Computed values

## CaCdAsBr [P-6m2]
PBEsol results
calculated VBM–CBM gap: 0.00 eV